DFT results

formula & system & theory & remark & result \\
\hline
a-Si2N2O (1.7 NH2 nm⁻², 3.4 OH nm⁻², 3.4 NH nm⁻²) & etch step (*NH)(*O)SiF2 + H2O(g) → (*NH)SiF2(OH) + *OH (H2O breaking the Si-O back bond; once the site has reacted with 1 HF), at the Si that starts bonded to F at 1.58, F at 1.60, O at 1.62 and N at 1.68 Å, whose 1.62 Å bond breaks, 1.18 nm² cell & r²SCAN+rVV10 & one patch of a glass that a learned potential made; one site of one small amorphous model; the surface is metastable, as it has a lower form & TS Hirshfeld charge (reacting H atom) 0.12 e \\
gas-phase reaction e + SiClI3 → SiClI2 + I⁺ + 2e & - & PBE0-D3(BJ)//ωB97X-D3(BJ) & not checked against measurements & thermochemical threshold at 0 K 13.22 eV \\
bare 2×2-reconstructed Si(111) containing adatoms and rest atoms, following hydrogen adsorption to 2.6 × 10¹⁴ cm⁻² & reaction H(g) → H(surface), 1.53 nm² cell & r²SCAN+rVV10 & this method missed its lab check on metals; a rebuilt layer, which a real surface needn't reach & integral reaction energy at this coverage, averaged from zero coverage -3.38 eV \\
α-cristobalite SiO2(101) with a single-silanol density of 4.9 nm⁻² & gain peak (mostly the bend of CH bonded to two C and Ru; the lower in wavenumber of 2 such) in the infrared difference spectrum (after less before, reacting groups only, field normal to the surface, 20 cm-1 line width) of the step O-H* + Ru(EtCp)(dmpd) → O-Ru(EtCp)* + Hdmpd (dmpd = 2,4-dimethylpentadienyl), 1.6 nm² cell & r²SCAN+rVV10 & not checked against measurements; the product may have lower forms & height-matched single-line IR intensity gained per simulation cell 2.9 km/mol \\